First-principles data

B at the (11-23)[1-100] symmetric tilt grain boundary in hcp Ru, most stable site, one solute atom per 0.83 nm²
functional: r2SCAN
shortest B-Ru distance from the solute: 2.14 Å
Bader charge of the B solute: -0.17 e
Voronoi volume of the B solute: 9.4 Å³

B segregated to the coincidence interface between Ru(0001) and Ta-terminated TaN(0001) in the WC structure, lowest-energy site, one solute atom per 1.01 nm², 16:13 surface unit cell match, twist angle 13.9°, TaN strain 2.2% and 2.2%
functional: r2SCAN
remark: an idealized interface, with no sites tried inside the TaN
shortest B-Ru distance from the solute: 2.03 Å
shortest B-Ta distance from the solute: 2.26 Å
Bader charge of the B solute: -0.71 e
Voronoi volume of the B solute: 10.4 Å³